Crystal  Symmetry  System  Functional  Remark  Result  observed
CaMgPH  R-3m  -  MACE-MPA-0 (machine-learned potential)  without LO-TO splitting  top zone-centre optical mode 1097 cm⁻¹  -
tetragonal ZnCo2Zr  I4/mmm  on the lattice of VCo2Zn  PET-OMat-S (machine-learned potential)  -  lowest optical-branch frequency at the BZ center (negative for an imaginary mode) 254.0 cm⁻¹  -
monoclinic Sn7Ge6Pb3  Pm  -  SevenNet-l3i5 (machine-learned potential)  -  V/N 32.6 Å^3/atom  -
trigonal SnHfS2Te2  P3m1  -  rVV10  -  average DOS within approximately ±0.2 eV of the Fermi level 0.514 states/eV per atom; C11 65.06 GPa; C12 48.09 GPa; C13 11.51 GPa; C33 41.28 GPa; C44 0.10 GPa  -
RbAsCl2F2  C2  -  r2SCAN  -  average high-frequency dielectric constant 2.363; long-wavelength refractive index n∞ averaged over polarisation directions 1.537  -
monoclinic WO3  P21/c  -  HSE06  doubtful  theoretical minimum direct band gap 2.999 eV  WO3 (monoclinic, P21/c): band gap 2.8 eV
monoclinic Au2AgPd3O6  P2/m  -  MACE-MPA-0 (machine-learned potential)  -  isotropic aggregate VS 1.822 km s⁻¹; Debye temperature ΘD from the average sound velocity 254.4 K  -
cubic AuCo7  Fm-3m  -  PBEsol  without LO-TO splitting  top zone-centre optical mode 293 cm⁻¹  -
tetragonal CuCdOS  P4/nmm  -  PBEsol  -  average DOS within approximately ±0.2 eV of the Fermi level 0.311 states/eV per atom; GH 20.30 GPa; VRH Young's modulus 55.53 GPa; C11 193.4 GPa; C12 100.5 GPa; C13 32.27 GPa  -
BSF  P21/m  -  rVV10  -  heat of formation -1.49 eV/atom  -
tetragonal Ta4N3  I4/mmm  -  SG4  -  average DOS within approximately ±0.2 eV of the Fermi level 0.327 states/eV per atom  -
NaAuHPS4  P1  -  SevenNet-l3i5 (machine-learned potential)  -  V/N 25.4 Å^3/atom  -